First-principles data

LDA gives monoclinic Br₄Ti₂Zn (C2/m, No. 12) (remark: doubtful: it includes the strain energy of another functional's geometry) a formation energy of -1.1 eV per atom.
SOGGA gives SmSb2O4Cl (P4/mmm) a formation energy of -2.0 eV per atom.
PBEsol predicts that hexagonal AsSn₂Ti₆ (P6̄2m, No. 189) has a formation energy of -0.6 eV per atom.
rev-vdW-DF2 predicts that trigonal GeS₄Se₆Sn₄ (P3m1, No. 156) has a formation energy of -0.3 eV per atom.
OFR2 predicts that TaRu (Cmcm) has a formation energy of -0.2 eV per atom.
LDA gives rhombohedral MoS₂TaTe₂ (R3m, No. 160) (remark: doubtful: it includes the strain energy of another functional's geometry) a formation energy of -0.7 eV per atom.
PBEsol gives orthorhombic Ag₂Cu₂Rh₃ (Cmcm, No. 63) a formation energy of 0.2 eV per atom.
HSE06 predicts that NaLi2LaBi2 (P-3m1) has a formation energy of -0.9 eV per atom.